MnRhP (010) surface (Pnma), 5.4 Å film
functional: HSE06
remark: doubtful: it includes the strain energy of another functional's geometry
surface energy: 1.65 J/m2

Sn3Ge2S5Se5 (Cm), sheet, 2 layers
functional: rVV10
remark: doubtful
electron affinity: 5.67 eV